Simulation summary

## Ba2ScBiN6 [P4/mmm], +1.6% uniaxial strain along [110]
DFT (PBEsol) results
density of states within about 0.2 eV of the Fermi level: 1.039 states/eV per atom
energy relative to the unstrained cell: 0.639 meV/atom
uniaxial stress, positive in tension: 0.932 GPa

## D0a Pt3Nb
TPSS results
density of states within about 0.2 eV of the Fermi level: 0.603 states/eV per atom

## ζ′-SnAu5, -3% (11-20) biaxial strain
TPSS results
density of states within about 0.2 eV of the Fermi level: 0.299 states/eV per atom

## RuZrTi2N4 [P-6m2, #187]
WC results
density of states within about 0.2 eV of the Fermi level: 0.677 states/eV per atom

## SnCd2S2Se [I4mm], +1.5% biaxial strain in the (110) plane, other dimensions held
SCAN+rVV10 results
density of states within about 0.2 eV of the Fermi level: 0.122 states/eV per atom

## AlInPSb [P21/m, #11]
DFT (r2SCAN) results
density of states within about 0.2 eV of the Fermi level: 0.281 states/eV per atom

## Ti3HfC2N2 [Pmmm, #47], +1% (001) biaxial strain
DFT (PBEsol) results
density of states within about 0.2 eV of the Fermi level: 0.300 states/eV per atom
energy relative to the unstrained cell: 3.723 meV/atom
mean in-plane stress, positive in tension: 5.836 GPa

## V3Se2Te4 [P3m1, #156], ferromagnetically ordered
rev-vdW-DF2 results
density of states within about 0.2 eV of the Fermi level: 0.612 states/eV per atom
spin polarisation near the Fermi level: -14.45 %
largest spin moment on one atom: 0.876 μB

## In2Au2Sn3 [I4/mmm]
revTPSS results
density of states within about 0.2 eV of the Fermi level: 0.416 states/eV per atom

## GaCo4Fe3 [P4/mmm, #123]
DFT (r2SCAN) results
density of states within about 0.2 eV of the Fermi level: 0.196 states/eV per atom
spin polarisation near the Fermi level: 63.55 %
largest spin moment on one atom: 3.005 μB

## CoTaScSi2 [C2/m, #12]
N12 results
density of states within about 0.2 eV of the Fermi level: 0.684 states/eV per atom

## Co2Ag2In3Sb3 [P3m1, #156], uniaxial [1-100] strain of -3.6%, laterally clamped
DFT (r2SCAN) results
density of states within about 0.2 eV of the Fermi level: 0.477 states/eV per atom
energy relative to the unstrained cell: 10.10 meV/atom
uniaxial stress, positive in tension: -4.461 GPa

## Pd6CdSb [P4/mmm]
DFT (r2SCAN) results
density of states within about 0.2 eV of the Fermi level: 0.627 states/eV per atom

## Cr3Pb2As2O2 [I-4m2, #119], -3% equibiaxial strain in (001), other strain components zero
TM results
density of states within about 0.2 eV of the Fermi level: 0.567 states/eV per atom
spin polarisation near the Fermi level: 56.39 %
largest spin moment on one atom: 3.013 μB

## Hf2GaC [R3m], at 6 GPa
AM05 results
remark: doubtful: the average over energy may be far from the value at the Fermi level itself, and can even change the other way
density of states within about 0.2 eV of the Fermi level: 0.280 states/eV per atom

## Zn6NbMn [P4/mmm, #123]
HSE12s results
density of states within about 0.2 eV of the Fermi level: 0.262 states/eV per atom
spin polarisation near the Fermi level: 11.24 %
largest spin moment on one atom: 4.422 μB

## Ta5Cr4 [I4/mmm], -3% biaxial strain in the (110) plane
DFT (PBEsol) results
density of states within about 0.2 eV of the Fermi level: 0.785 states/eV per atom
energy relative to the unstrained cell: 28.75 meV/atom
mean in-plane stress, positive in tension: -10.95 GPa

## YTiF6 [Fm-3m], -0.5% biaxial strain in the (110) plane
DFT (PBEsol) results
density of states within about 0.2 eV of the Fermi level: 0.871 states/eV per atom
spin polarisation near the Fermi level: 100 %
largest spin moment on one atom: 0.682 μB
energy relative to the unstrained cell: 0.361 meV/atom
mean in-plane stress, positive in tension: -0.721 GPa

## LaPtGe2 [Cmcm], +2.4% uniaxial strain along [010]
DFT (r2SCAN) results
density of states within about 0.2 eV of the Fermi level: 0.338 states/eV per atom
energy relative to the unstrained cell: 4.166 meV/atom
uniaxial stress, positive in tension: 2.585 GPa

## AlMoV2 [P42/mmc, #131]
MS1 results
density of states within about 0.2 eV of the Fermi level: 1.239 states/eV per atom

## RuNi3 [Pm-3m]
DFT (PBEsol) results
density of states within about 0.2 eV of the Fermi level: 1.768 states/eV per atom
shear modulus (Hill average): 109.2 GPa
Young's modulus (Hill average): 287.2 GPa
elastic constant C11: 347.6 GPa
elastic constant C12: 214.6 GPa
elastic constant C44: 152.3 GPa

## In2Ag2MgSr [P-3m1, #164], +1% (0001) biaxial strain
WC results
density of states within about 0.2 eV of the Fermi level: 0.435 states/eV per atom

## Ni7Ru3 [C2/m, #12], lattice parameters set to Fe3Ni7 values
DFT (PBEsol) results
density of states within about 0.2 eV of the Fermi level: 1.572 states/eV per atom

## GaCuPd2 [P4/mmm, #123], +0.8% (001) biaxial strain
MGGAC results
density of states within about 0.2 eV of the Fermi level: 0.194 states/eV per atom
mean Fermi velocity: 6.429 10⁵ m/s

## Ti3Sn [Pm-3m], +1.6% biaxial strain in the (001) plane
hybrid DFT (HSE06) results
remark: doubtful: the average over energy may be far from the value at the Fermi level itself, and can even change the other way
density of states within about 0.2 eV of the Fermi level: 0.820 states/eV per atom

## Al2Co2Ir2CuHf [P-4m2, #115]
hybrid DFT (HSE06) results
density of states within about 0.2 eV of the Fermi level: 0.158 states/eV per atom

## Al6Cu2NiPt [P3m1, #156]
AM05 results
density of states within about 0.2 eV of the Fermi level: 0.196 states/eV per atom

## PtCuI6 [C2/m, #12]
r²SCAN+D3(BJ) results
remark: doubtful: the average over energy may be far from the value at the Fermi level itself, and can even change the other way
density of states within about 0.2 eV of the Fermi level: 0.661 states/eV per atom

## palladosilicide (Pd2Si), -3% (11-20) biaxial strain
DFT (LDA) results
density of states within about 0.2 eV of the Fermi level: 0.201 states/eV per atom

## Ca4S3 [R-3m, #166]
DFT (r2SCAN) results
density of states within about 0.2 eV of the Fermi level: 0.174 states/eV per atom
shear modulus (Hill average): 28.42 GPa
Young's modulus (Hill average): 70.84 GPa
elastic constant C11: 90.24 GPa
elastic constant C12: 26.36 GPa
elastic constant C13: 23.41 GPa

## Al3Ni2CoZr2Hf [Amm2, #38]
DFT (r2SCAN) results
density of states within about 0.2 eV of the Fermi level: 0.623 states/eV per atom

## Sn5InAg [P4/mmm, #123]
DFT (PBEsol) results
density of states within about 0.2 eV of the Fermi level: 0.519 states/eV per atom
elastic constant C11: 51.91 GPa
elastic constant C12: 58.27 GPa
elastic constant C13: 48.41 GPa
elastic constant C33: 49.88 GPa
elastic constant C44: 9.77 GPa